## ZnMo2O7 [P21]
r2SCAN results
remark: signs depend on the cell's orientation
electronic EO coefficient r22^el: -1.06 pm/V
electronic EO coefficient r52^el: 0.26 pm/V
electronic EO coefficient r12^el: -0.03 pm/V
electronic EO coefficient r61^el: -0.02 pm/V
electronic EO coefficient r32^el: 0.19 pm/V
electronic EO coefficient r43^el: 0.22 pm/V

## BaPtTeO₆ [P312]
r2SCAN results
remark: signs depend on the cell's orientation
electronic EO coefficient r22^el: -0.51 pm/V
electronic EO coefficient r41^el: 0.00 pm/V

## KAg₂SbS₄ [I-42m]
r2SCAN and r2SCAN+rVV10 results
remark: signs depend on the cell's orientation
electronic EO coefficient r41^el: 2.79 pm/V
electronic EO coefficient r63^el: 2.25 pm/V

## MgZnSnSe₄ (magnesium zinc tin selenide) [I-4]
r2SCAN and r2SCAN+rVV10 results
remark: signs depend on the cell's orientation
electronic EO coefficient r41^el: -3.97 pm/V
electronic EO coefficient r63^el: -4.28 pm/V
electronic EO coefficient r51^el: 0.70 pm/V
electronic EO coefficient r13^el: 0.76 pm/V

## Ag2MgGeS4 [I-4]
r2SCAN results
remark: signs depend on the cell's orientation
electronic EO coefficient r41^el: -1.25 pm/V
electronic EO coefficient r63^el: -1.20 pm/V
electronic EO coefficient r51^el: 0.50 pm/V
electronic EO coefficient r13^el: 0.48 pm/V

## Ba₃B₆O₁₁(OH)₂ [Pc]
r2SCAN results
remark: signs depend on the cell's orientation
electronic EO coefficient r31^el: -0.19 pm/V
electronic EO coefficient r53^el: -0.19 pm/V
electronic EO coefficient r33^el: -0.21 pm/V
electronic EO coefficient r42^el: 0.04 pm/V
electronic EO coefficient r21^el: 0.10 pm/V
electronic EO coefficient r11^el: 0.29 pm/V

## Sr₃GeO₅ [P-43m]
r2SCAN results
remark: signs depend on the cell's orientation
electronic EO coefficient r41^el: -1.38 pm/V

## Zn₂MoO₄(SeO₃) [P2₁]
r2SCAN results
remark: signs depend on the cell's orientation
electronic EO coefficient r32^el: 0.25 pm/V
electronic EO coefficient r43^el: 0.25 pm/V
electronic EO coefficient r52^el: -0.10 pm/V
electronic EO coefficient r41^el: -0.10 pm/V
electronic EO coefficient r12^el: 0.34 pm/V
electronic EO coefficient r63^el: -0.10 pm/V

## CsIO3 [Pmn21]
r2SCAN results
remark: signs depend on the cell's orientation
electronic EO coefficient r33^el: -2.31 pm/V
electronic EO coefficient r51^el: -2.09 pm/V
electronic EO coefficient r13^el: -1.92 pm/V
electronic EO coefficient r42^el: -0.02 pm/V
electronic EO coefficient r23^el: -0.01 pm/V

## TiRhAs [F-43m]
r2SCAN results
remark: signs depend on the cell's orientation
electronic EO coefficient r41^el: 0.56 pm/V

## SrSiTeO6 [P312]
r2SCAN results
remark: signs depend on the cell's orientation
electronic EO coefficient r22^el: 1.09 pm/V
electronic EO coefficient r41^el: 0.00 pm/V

## Sc11Nb3O24 [P1]
r2SCAN results
remark: signs depend on the cell's orientation
electronic EO coefficient r22^el: 0.13 pm/V
electronic EO coefficient r23^el: -0.09 pm/V
electronic EO coefficient r32^el: 0.05 pm/V
electronic EO coefficient r12^el: 0.01 pm/V
electronic EO coefficient r33^el: 0.10 pm/V
electronic EO coefficient r43^el: 0.06 pm/V

## K3La(AsO4)2 [P21]
r2SCAN results
remark: signs depend on the cell's orientation
electronic EO coefficient r22^el: -0.02 pm/V
electronic EO coefficient r12^el: -0.03 pm/V
electronic EO coefficient r32^el: 0.06 pm/V
electronic EO coefficient r52^el: 0.07 pm/V
electronic EO coefficient r41^el: 0.06 pm/V
electronic EO coefficient r43^el: 0.06 pm/V

## ordered Mg₀.₅Zn₀.₅Se [P3m1]
r2SCAN and r2SCAN+rVV10 results
remark: signs depend on the cell's orientation
electronic EO coefficient r22^el: 1.20 pm/V
electronic EO coefficient r33^el: 1.07 pm/V
electronic EO coefficient r13^el: -0.63 pm/V
electronic EO coefficient r51^el: -0.64 pm/V

## MgTe (magnesium telluride) [R3m]
r2SCAN and r2SCAN+rVV10 results
remark: signs depend on the cell's orientation
electronic EO coefficient r33^el: -1.65 pm/V
electronic EO coefficient r51^el: 0.85 pm/V
electronic EO coefficient r13^el: 0.86 pm/V
electronic EO coefficient r22^el: -0.47 pm/V

## Ca5Ga6O14 [Cmc21]
r2SCAN results
remark: signs depend on the cell's orientation
electronic EO coefficient r42^el: -0.03 pm/V
electronic EO coefficient r13^el: 0.02 pm/V
electronic EO coefficient r51^el: 0.02 pm/V
electronic EO coefficient r33^el: 0.02 pm/V
electronic EO coefficient r23^el: -0.03 pm/V

## Y₂AgCuO₄ (yttrium silver copper oxide) [P-6m2]
r2SCAN results
remark: signs depend on the cell's orientation
electronic EO coefficient r22^el: -0.32 pm/V

## BaGeTeO₆ [P-6c2]
r2SCAN results
remark: signs depend on the cell's orientation
electronic EO coefficient r22^el: 0.45 pm/V

## TlVO₂(SO₄)·3H₂O [P2₁]
r2SCAN results
remark: signs depend on the cell's orientation
electronic EO coefficient r22^el: -0.73 pm/V
electronic EO coefficient r61^el: -1.65 pm/V
electronic EO coefficient r32^el: -0.24 pm/V
electronic EO coefficient r12^el: -1.54 pm/V
electronic EO coefficient r43^el: -0.24 pm/V
electronic EO coefficient r41^el: 0.03 pm/V

## YHSe [P-6m2]
r2SCAN results
remark: signs depend on the cell's orientation
electronic EO coefficient r22^el: 0.69 pm/V

## Li₂VO₂(PO₄) [Pna2₁]
r2SCAN results
remark: signs depend on the cell's orientation
electronic EO coefficient r42^el: 1.17 pm/V
electronic EO coefficient r23^el: 1.19 pm/V
electronic EO coefficient r13^el: -0.86 pm/V
electronic EO coefficient r51^el: -0.79 pm/V
electronic EO coefficient r33^el: -0.11 pm/V

## BaV₂F₁₂ (barium vanadium fluoride) [C2]
r2SCAN and r2SCAN+rVV10 results
remark: signs depend on the cell's orientation
electronic EO coefficient r22^el: -0.47 pm/V
electronic EO coefficient r12^el: 0.23 pm/V
electronic EO coefficient r61^el: 0.23 pm/V
electronic EO coefficient r52^el: 0.31 pm/V
electronic EO coefficient r41^el: 0.31 pm/V
electronic EO coefficient r63^el: 0.31 pm/V

## ZnO [F-43m]
r2SCAN results
remark: signs depend on the cell's orientation
electronic EO coefficient r41^el: 4.10 pm/V

## SrSn₃Se₄ (strontium tin selenide) [Pm]
r2SCAN and r2SCAN+rVV10 results
remark: signs depend on the cell's orientation
electronic EO coefficient r33^el: 0.26 pm/V
electronic EO coefficient r11^el: -1.99 pm/V
electronic EO coefficient r62^el: -1.26 pm/V
electronic EO coefficient r53^el: -1.27 pm/V
electronic EO coefficient r31^el: -1.49 pm/V
electronic EO coefficient r21^el: -1.13 pm/V